[GGA-PBEsol] tetragonal Y2Rh5P2 in P4/mmm, No. 123: DOS within ~0.4 eV of EF = 0.480 states/eV per atom